crystal & space group & case & theory & result \\
\hline
Ca2ZnNAs & P4/mmm & - & HSE06 & density of states within about 0.4 eV of the Fermi level 0.057 states/eV per atom; shear modulus (Hill average) 57.51 GPa; Young's modulus (Hill average) 138.1 GPa; elastic constant C11 149.4 GPa; elastic constant C12 23.10 GPa; elastic constant C13 44.53 GPa \\
BFe$_4$Lu & P6/mmm, no. 191 & neutral lutetium-site vacancy (VLu) (20-fold site), supercell of 36 atoms & r2SCAN+rVV10 & density of states within about 0.4 eV of the Fermi level 0.576 states/eV per atom; spin polarisation near the Fermi level -42.89 %; net spin moment of the cell 51.01 μB; largest spin moment on one atom 2.849 μB \\
AuSb$_2$Sn$_3$ & I4/mmm, no. 139 & germanium on the tin site (GeSn) (next to 4 Au and 2 Sb), substituted fraction x = 1/15 & optB88-vdW & density of states within about 0.4 eV of the Fermi level 0.466 states/eV per atom \\
N$_2$OSnTi$_4$ & P$\bar{6}$m2, no. 187 & neutral nitrogen self-interstitial (N$_{\mathrm{i}}$), supercell of 32 atoms & LDA & density of states within about 0.4 eV of the Fermi level 0.488 states/eV per atom \\
IrMoSi & Pnma, no. 62 & - & HSE06 & density of states within about 0.4 eV of the Fermi level 0.511 states/eV per atom \\
YRuIn3 & Pm-3m & Co substituting for Ru, 1 in 6 & PBEsol & density of states within about 0.4 eV of the Fermi level 0.464 states/eV per atom \\
Ti6Ga2N & P4/mmm & - & LDA & density of states within about 0.4 eV of the Fermi level 1.094 states/eV per atom \\
Y3Sc3C2 & C2 & - & r2SCAN+SOC & density of states within about 0.4 eV of the Fermi level 0.968 states/eV per atom; energy of mixing from Y3C and Sc3C in the Immm structure 33.26 meV/atom \\
Hf$_3$InRh$_4$ & R$\bar{3}$m, no. 166 & neutral hafnium-site vacancy (VHf) (14-fold site), supercell of 32 atoms & TM & density of states within about 0.4 eV of the Fermi level 0.663 states/eV per atom \\
CuSb$_2$Sn & I$\bar{4}$2d, no. 122 & neutral antimony-site vacancy (VSb), supercell of 32 atoms & LDA & density of states within about 0.4 eV of the Fermi level 0.514 states/eV per atom \\
Ni5As2 & C2/c & - & r2SCAN+rVV10 & density of states within about 0.4 eV of the Fermi level 0.621 states/eV per atom \\
N$_2$PSbTi$_4$ & P$\bar{6}$m2, no. 187 & - & r²SCAN & density of states within about 0.4 eV of the Fermi level 0.521 states/eV per atom \\
AlCo$_2$Si$_2$ & P$\bar{3}$m1, no. 164 & palladium on the aluminum site (PdAl), substituted fraction x = 1/6 & PBEsol & density of states within about 0.4 eV of the Fermi level 0.454 states/eV per atom \\
HfSe$_8$TaZr$_2$ & P2/m, no. 10 & - & r2SCAN+D3(BJ) & density of states within about 0.4 eV of the Fermi level 0.292 states/eV per atom \\
Ba2Rh3IrSn4 & P-4m2 & Cd substituting for Sn (site 2 of 3), 1 in 16 & r2SCAN+rVV10+SOC & density of states within about 0.4 eV of the Fermi level 0.576 states/eV per atom \\
Nb$_5$Te$_4$ & I4/m, no. 87 & - & r²SCAN & density of states within about 0.4 eV of the Fermi level 0.565 states/eV per atom \\